First-principles data

According to PBEsol, trigonal potassium lead thallium bromide KPbTlBr6 [P312, no. 149] (remark: without LO-TO splitting) has a top zone-centre optical mode of 144 cm⁻¹.
According to PBEsol, orthorhombic Li2MgCdBiSb [Pmm2, no. 25] has a calculated direct band gap of 0.308 eV.